Computed values

compound	case	theory	remark	log₁₀ of the uptake rate on bare Si relative to that on SiOCH (T = 400 °C)
bare Si(100), with buckled dimers (p(2×2)) versus methylated amorphous SiO2 (a model of SiOCH), with 2.8 Si-CH3 and 1.4 OH per nm²	initial uptake of (tert-butyl)phosphine with no inhibitor, precursor at 10 Pa	transition-state theory on HSE06-D3(BJ)//r²SCAN+rVV10 (no better than guessing on published processes)	r2SCAN+rVV10 missed its lab check on sticking probabilities; first steps on ideal surfaces, not a film's selectivity; one patch of a glass that a learned potential made; the slab may have a lower form; this approach missed its lab check on selectivity; uptake on SiOCH may be too low; uptake on bare Si may be too low	22.1